DFT results

formula & system & method & remark & log10 of the forward rate coefficient in s⁻¹ at 200 °C & log10 of the forward rate coefficient in s⁻¹ at 300 °C & log10 of the forward rate coefficient in s⁻¹ at 400 °C \\
\hline
splitting of adsorbed MoO$_{2}$Cl$_{2}$ into adsorbed MoOCl$_{2}$ and one oxygen adatom on Si-terminated Mo$_{3}$Si(110) with silicon predeposited at an areal density of 8.9 atoms/nm² & 1.35 nm² of surface per periodic cell & harmonic transition-state theory on RPBE//rev-vdW-DF2 & an adsorbed state may be short-lived; may be too fast, as any rise to the separated fragments isn't counted & 7.8 & 8.6 & 9.2 \\
the reaction AlCl3* → AlCl2* + Cl* on Al/Co-terminated CoAl(110) precovered with 17.6 Co per nm² & 0.91 nm² cell & harmonic transition-state theory on rev-vdW-DF2 & this method missed its lab check on clean surfaces' barriers; an adsorbed state may be short-lived; it may split as it lands; no saddle was found on the path; may be too fast, as any rise to the separated fragments isn't counted; further bonds break past the saddle & 10.5 & 11.1 & 11.5 \\